[DFT (PBEsol)] disodium metasilicate [Cmc2₁, orthorhombic], +2% biaxial strain in the (010) plane: energy difference ΔE with respect to the unstrained lattice = 3.266 meV per atom, average in-plane stress (tensile positive) = 2.171 GPa
[DFT-LDA] ordered Al₀.₂₅In₀.₇₅N [Cm, monoclinic], -2.25% biaxial strain in the (010) plane: energy difference ΔE with respect to the unstrained lattice = 12.06 meV per atom, average in-plane stress (tensile positive) = -5.990 GPa
[PBE+D3(BJ)] demicheleite-(I) (bismuth thioiodide), +1.5% uniaxial strain along [010]: energy difference ΔE with respect to the unstrained lattice = 0.879 meV per atom, uniaxial stress (tension positive) = 0.623 GPa
[MACE-MPA-0 (machine-learned potential)] Ag9CuIn2Sn4 [Cm], +1% uniaxial strain along [100]: energy difference ΔE with respect to the unstrained lattice = 0.164 meV per atom, uniaxial stress (tension positive) = 0.261 GPa
[DFT (PBE)] ordered Ga₀.₂₅In₀.₇₅N [Pm, monoclinic], -1% biaxial strain in the (001) plane: energy difference ΔE with respect to the unstrained lattice = 2.292 meV per atom, average in-plane stress (tensile positive) = -2.355 GPa
[SevenNet-0 (machine-learned potential)] BiGaAg₆ [Pmm2, orthorhombic], -2.25% biaxial strain in the (001) plane, other dimensions held: energy difference ΔE with respect to the unstrained lattice = 10.29 meV per atom, average in-plane stress (tensile positive) = -3.965 GPa
[DFT (PBE)] ordered Sn₀.₅Ge₀.₁₂₅Si₀.₃₇₅ [Pmm2, orthorhombic], +2.4% biaxial strain in the (010) plane, other dimensions held: energy difference ΔE with respect to the unstrained lattice = 11.96 meV per atom, average in-plane stress (tensile positive) = 2.700 GPa
[PET-OMat-S+D3(BJ) (machine-learned potential)] Li2GeO3 [Cmc21], +0.5% biaxial strain in the (010) plane: energy difference ΔE with respect to the unstrained lattice = 0.241 meV per atom, average in-plane stress (tensile positive) = 0.728 GPa
[DFT (PBEsol)] cubic barium titanium oxide, +0.5% uniaxial strain along [110]: energy difference ΔE with respect to the unstrained lattice = 0.316 meV per atom, uniaxial stress (tension positive) = 1.451 GPa
[PET-OMat-S (machine-learned potential)] NiCo₄Si₁₀ [R3̄m, rhombohedral], -4.5% biaxial strain in the (10-10) plane, other dimensions held: energy difference ΔE with respect to the unstrained lattice = 73.85 meV per atom, average in-plane stress (tensile positive) = -21.71 GPa
[PET-OMat-S (machine-learned potential)] Sn₆Mn₆Hf [P6/mmm, hexagonal], +0.75% uniaxial strain along [0001]: energy difference ΔE with respect to the unstrained lattice = 0.586 meV per atom, uniaxial stress (tension positive) = 1.415 GPa
[DFT (PBEsol)] ordered Sn₀.₂₅Si₀.₇₅ [R3m, rhombohedral], +3% uniaxial strain along [0001], other dimensions held: energy difference ΔE with respect to the unstrained lattice = 9.839 meV per atom, uniaxial stress (tension positive) = 4.397 GPa
[EAM (force field)] Ta7Fe6 [R-3m], -0.8% biaxial strain in the (0001) plane: energy difference ΔE with respect to the unstrained lattice = 1.956 meV per atom, average in-plane stress (tensile positive) = -2.734 GPa
[SevenNet-l3i5 (machine-learned potential)] LiBaAs [P-6m2], +2.4% biaxial strain in the (0001) plane: energy difference ΔE with respect to the unstrained lattice = 7.282 meV per atom, average in-plane stress (tensile positive) = 1.668 GPa
[PBE+D3(BJ)] ordered MoS₁.₂₅Te₀.₇₅ [Pm, monoclinic], +1% uniaxial strain along [010]: energy difference ΔE with respect to the unstrained lattice = 0.966 meV per atom, uniaxial stress (tension positive) = 1.706 GPa
[DFT (PBEsol)] ordered Ga₀.₅Al₁.₅O₃ [R3̄, rhombohedral], -2% biaxial strain in the (0001) plane: energy difference ΔE with respect to the unstrained lattice = 12.91 meV per atom, average in-plane stress (tensile positive) = -10.92 GPa
[PET-MAD-S 1.6+D3(BJ) (machine-learned potential)] SnSrNa₂O₄ [P6̄m2, hexagonal], -0.8% uniaxial strain along [0001]: energy difference ΔE with respect to the unstrained lattice = 0.500 meV per atom, uniaxial stress (tension positive) = -1.353 GPa
[PET-OMAD-S (machine-learned potential)] Ni₃PtSi₄ [R3, rhombohedral], -3% biaxial strain in the (0001) plane: energy difference ΔE with respect to the unstrained lattice = 10.69 meV per atom, average in-plane stress (tensile positive) = -4.563 GPa
[GFN1-xTB (tight binding)] zinc gallium oxide spinel, +3% uniaxial strain along [111], other dimensions held: energy difference ΔE with respect to the unstrained lattice = 4.785 meV per atom, uniaxial stress (tension positive) = 4.189 GPa
[DFT-LDA] hieratite (potassium silicofluoride), +1.5% uniaxial strain along [111]: energy difference ΔE with respect to the unstrained lattice = 0.194 meV per atom, uniaxial stress (tension positive) = 0.566 GPa
[r2SCAN meta-GGA] VInMg₂O₆ [Cc, monoclinic], +2% biaxial strain in the (001) plane: energy difference ΔE with respect to the unstrained lattice = 4.468 meV per atom, average in-plane stress (tensile positive) = 3.095 GPa
[DFT (PBEsol)] ordered CdS₀.₅Se₀.₅ [P4/mmm, tetragonal], +1% biaxial strain in the (001) plane: energy difference ΔE with respect to the unstrained lattice = 1.576 meV per atom, average in-plane stress (tensile positive) = 1.361 GPa
[rev-vdW-DF2] NbMoSe2Te2 [P-6m2], +2% biaxial strain in the (0001) plane, other dimensions held (remark: doubtful): energy difference ΔE with respect to the unstrained lattice = 9.148 meV per atom
[PET-MAD-S 1.6 (machine-learned potential)] Hf4CN3 [Cmmm], -1.5% uniaxial strain along [100]: energy difference ΔE with respect to the unstrained lattice = 2.921 meV per atom, uniaxial stress (tension positive) = -5.160 GPa